Within r²SCAN, the CaPd$_3$Si$_2$(100) surface (C2/m) is found to have a surface energy γ of 1.2 J m-2.